First-principles data

[r2SCAN+rVV10] NH2-functionalized (101) face of α-cristobalite SiO2 (4.9 groups/nm²), band of the C-H stretch of CH2 bonded to C and N (mixed with the antisymmetric C-H stretch of CH3 bonded to C; the higher in wavenumber of 2 such; one mode per cell) at the reacting site after the step N-H* + Hf(NEtMe)4 → N-Hf(NEtMe)3* + HNEtMe, 1.6 nm² cell (remark: one of several forms of this termination; the product may have lower forms): d_avg of the bonds involved in the stretching mode = 1.093 Å, Cartesian force constant of the bonded pair projected onto the bond axis = 29.5 eV/Å², contribution of the assigned motion to the band = 50 %
[rev-vdW-DF2] Si(100)-(2×1), with one NH2 and one H on each dimer, and every NH2 on the same side of the row, band of the antisymmetric N-H stretch of weakly hydrogen-bonded NH2 bonded to Si (one mode per cell) at the reacting site after the step N-H* + SiMe3(NMe2) → N-SiMe3* + HNMe2, 1.2 nm² cell (remark: the product may have lower forms): d_avg of the bonds involved in the stretching mode = 1.022 Å